DFT results

[PBEsol] calcium-doped tetragonal Hf₀.₅Zr₀.₅O₂ (space group P42/nmc) with Ca on 6.25% of its cation sites and compensating vacancies on 3.12% of its O sites, in-plane lattice fixed to the polar phase's (001) plane at +2% biaxial strain, most stable orientation of this phase, one Hf₁₅Zr₁₅Ca₂O₆₂ special quasirandom structure (remark: the same calculation in r2SCAN+rVV10 missed its lab check; the tetragonal cell is distorted, and is tetragonal only on average): energy relative to the polar o-phase (Pca2_1) film = -0.6 meV per formula unit